According to PBEsol, N_{O} (site 5 of 5) in H2 O10 U3 (No. 2) (on 1 of 20 sublattice sites) has a total spin magnetic moment of the cell of 1 Bohr magnetons and a highest spin moment of any atom of 0.292 Bohr magnetons.